Computed values

Q: What does LDA give for Pt6InSi (P4/mmm)?
A: The density of states within about 0.2 eV of the Fermi level is 0.521 states/eV per atom.

Task: estimate the optPBE-vdW result for tungsten dioxide (C2/c).
Answer: density of states within about 0.2 eV of the Fermi level 0.364 states/eV per atom

Q: What does TPSS give for Pt6SnSb (Fm-3m)?
A: The density of states within about 0.2 eV of the Fermi level is 0.455 states/eV per atom.

Q: What does SCAN+rVV10 give for Zr4AlGe (I422)?
A: The density of states within about 0.2 eV of the Fermi level is 0.696 states/eV per atom.

Task: estimate the PBEsol result for Ba2Pd2SiGe5 (Amm2).
Answer: density of states within about 0.2 eV of the Fermi level 0.352 states/eV per atom

Task: estimate the r2SCAN-L result for tricobalt nitride (P-6m2).
Answer: density of states within about 0.2 eV of the Fermi level 0.684 states/eV per atom, mean Fermi velocity 2.465 10⁵ m/s, spin polarisation near the Fermi level -70.09 % and largest spin moment on one atom 1.948 μB

Task: estimate the BLYP+U result for PtNi3Se6 (R3).
Answer: density of states within about 0.2 eV of the Fermi level 0.579 states/eV per atom

Q: What does MS1 give for V3B2 (P4/mbm)?
A: The density of states within about 0.2 eV of the Fermi level is 0.324 states/eV per atom.